Simulation summary

product complex of the gas-phase protolysis Ir(MeCp)(chd) + N2H4 → Ir(NH2NH)(chd) + MeCpH, singlet; MeCpH: 1-methylcyclopentadiene, chd: 1,3-cyclohexadiene by PBE0-D3(BJ)//ωB97X-D3(BJ) (remark: not checked against measurements) → enthalpy at 298 K relative to the separated reactants 74.3 kJ/mol
Zr(OH)3-OZr(OH)3 + 2 HF reaction (aqueous, Zr-O cleavage, ZrO2 cluster model), 3 extra explicit H2O, [preassociated etchant] = 1 M, via initial coordination of the entering group to the metal by PBE0-D3(BJ)/SMD//B3LYP-D4 (remark: this method missed its lab check; the change with temperature is unreliable; the metal has fewer neighbors than in many solids, so may react far more easily than its film; the metal may hold too few waters; ωB97M-V's barriers on metals are below measured ones; forms with a further bridge, which can be much lower, were left out) → log10 of the Eyring rate per bond in s⁻¹ (80 °C, 1 mol/L of preassociated etchant) 5.5
the gas-phase ion-pair formation e⁻ + SbHF2 → SbF2⁺ + H⁻ + e⁻ by ωB97M-V//ωB97X-D3(BJ) (remark: not checked against measurements) → thermochemical threshold energy at 0 K 10.56 eV
*MoOBr3 → *MoOBr2 + *Br on t-MoSi2(112) (tetragonal phase, Si-terminated) by harmonic transition-state theory on r²SCAN+rVV10//rev-vdW-DF2 (remark: the same calculation in rev-vdW-DF2 missed its lab check on barriers) → log10 of the forward rate constant in s⁻¹ (200 °C) 8.6, log10 of the forward rate constant in s⁻¹ (300 °C) 9.3, log10 of the forward rate constant in s⁻¹ (400 °C) 9.7, log10 of the backward rate constant in s⁻¹ (300 °C, per site at unit coverages) 3.6
surface reaction CH3CH2I(ads) → CH2CH2I(ads) + H(ads) on Ru(0001) precovered with 1.9 ethylcyclopentadienyl groups per nm², 1.59 nm² surface supercell by RPBE//rev-vdW-DF2 (remark: the saddle is mainly another motion than the bond's breaking; a reactant or product has no intact minimum; the clean surface's cell may differ in width; the clean surface's value is doubtful; further bonds break past the saddle) → energy of the transition state less that on the clean surface, both relative to the gas 0.31 eV
RhH(PF3)4 adsorbed on Al/Rh-terminated RhAl(110) by rev-vdW-DF2 → longest Rh-P bond length within the adsorbate 2.25 Å, longest F-P bond length within the adsorbate 1.58 Å, Rh-H bond length within the adsorbate 1.64 Å
second transition state in the aqueous cleavage of the Al-O bond of Al(OH)2(H2O)-OAl(OH)2(H2O) (a cluster model of Al2O3) by acetic acid, 3 further explicit waters, etchant at 1 mol/L, a path on which the metal first binds the new group; at this point: Al-O breaks by ωB97M-V/SMD//B3LYP-D4 → Al-O Wiberg bond order (bond to the leaving group) 0.14, intrinsic atomic orbital charge on the central Al 1.55 e, intrinsic atomic orbital charge on the leaving O -0.92 e
Pd2Si [P-62m], Si vacancy by DFT-PBEsol (remark: the same calculation in r2SCAN missed its lab check on diffusion in compounds; the crystal distorts easily, so it may depend on the cell) → effective formation energy (stoichiometric crystal at 300 °C) 1.76 eV
Al+Nb co-substituted HfO2 with the tetragonal P42/nmc structure (cation-site fractions: 6.25% Al, 6.25% Nb), fully relaxed, single Hf28Al2Nb2O64 SQS by DFT-HSE06 (remark: not checked against measurements; the tetragonal cell is distorted, and is tetragonal only on average; the cell is held, and may deform if free) → mean optical permittivity 4.36
bare W(110), reaction Hthd → thd* + H* (by O-H scission; Hthd = 2,2,6,6-tetramethyl-3,5-heptanedione (enol)), 1.48 nm² cell by optB88-vdW//r²SCAN+rVV10 (remark: not checked against measurements) → reaction energy (from the separated reactants to the adsorbed products, with the surface annealed) -3.95 eV
Si(100)-(2×1) with one OH and one H coadsorbed on each dimer in a non-alternating arrangement along the row, Zr atom (in C8H25N4Zr; bonded to 4 N, and to O of the surface) of reacted Zr(NMe2)4 (turned into C8H25N4Zr (with H from the slab, on O)), adsorption density 0.85 nm⁻² by HSE06 ΔSCF on r²SCAN+rVV10 geometries (remark: not checked against measurements; other products may be lower; less sure, as electrons probably drifted into a level that the hole pulls down; less sure for a transition metal in a compound) → core-level Zr 3d5/2 binding-energy shift (relative to Zr bonded to 4 N in gaseous Zr(NMe2)4) -0.10 eV
Mo(HN(CH3)2)(N(CH3)2)2N adsorbed on Mo/N-terminated β-Mo2N(001) by rev-vdW-DF2 → shortest bond from adsorbate Mo to surface Mo 2.85 Å, shortest bond from adsorbate N to surface Mo 2.05 Å, longest Mo-N bond length within the adsorbate 2.33 Å, longest C-N bond length within the adsorbate 1.48 Å
gas-phase reaction NbI5 + H2O → NbI4(OH) + HI by transition-state theory on PBE0-D3(BJ) (remark: not checked against measurements; the barrier from the reactants' complex may be much higher) → log10 of the rate per molecule in s⁻¹ under 100 Pa of the co-reactant (200 °C) -0.3, log10 of the rate per molecule in s⁻¹ under 100 Pa of the co-reactant (300 °C) 0.2, log10 of the rate per molecule in s⁻¹ under 100 Pa of the co-reactant (400 °C) 0.5
solid Al2(C7H8NO)2(Me)4 (C7H8NO has SMILES CC([O-])c1ccccn1), molecular crystal, P2/c symmetry, primitive-cell Z = 2, hypothetical structure with the Ga analogue as template by rev-vdW-DF2 → density 1.248 g/cm³, lattice constant along the unique axis 8.436 Å
hexagonal wurtzite GaN containing scandium on 50% of cation sites, arranged as whole columns along [0001], unstressed, Ga24Sc24N48 simulation cell, polarization switching of 48 f.u. along the lowest unconstrained path identified by DFT-PBEsol (remark: not checked against measurements) → switching barrier 57.3 meV per formula unit
Li [Im-3m], r2SCAN structure by LAK → ballistic conductance per area (across the (001) plane) 0.775 ×10¹⁵ S/m², ballistic conductance per area (across the (110) plane) 0.769 ×10¹⁵ S/m², ballistic conductance per area (across the (111) plane) 0.793 ×10¹⁵ S/m²